Simulation summary

At the hybrid DFT (HSE06) level, a Zr atom (bonded to 6 O at 2.02 to 2.53 Å; 6.0 Å into the amorphous Hf0.5Zr0.5O2 from the interface) in a stack of amorphous Hf0.5Zr0.5O2/amorphous SiO2 heterostructure (remark: one small model of the interface) shows a ground-state intrinsic atomic orbital (IAO) charge on the zirconium atom of 1.63 e.